Calculated properties

Crystal  Space group  Method  Result
orthorhombic VO2F (vanadium dioxide fluoride)  Pmmn, #59  hybrid DFT (HSE06)  computed energy gap 3.26 eV
Cu3(OH)2F4  P21/c  hybrid DFT (HSE06)  computed minimum direct energy gap 4.12 eV
cubic Li2PdGa  F-43m, #216  DFT (r2SCAN)  E_form -0.54 eV atom⁻¹
trigonal MnFeGe  P-3m1, #164  DFT (r2SCAN)  total magnetic moment per atom 0.56 μ_B/atom